Computed values

r2SCAN + SOC gives LaMgON (Pmc21, No. 26) a spin-orbit-induced spin splitting in the valence band of 0.00 meV, a valence-band spin-splitting strength αv of 0.06 eV Å and an energy separation of the spin-split conduction bands of 0.00 meV.
r2SCAN + SOC predicts that Rb2HgSe (Fm-3m, No. 225) has a spin-orbit-induced spin splitting in the valence band of 0.00 meV, a valence-band spin-splitting strength αv of 0.00 eV Å, an energy separation of the spin-split conduction bands of 0.00 meV and a CB spin-splitting coefficient α of 0.00 eV Å.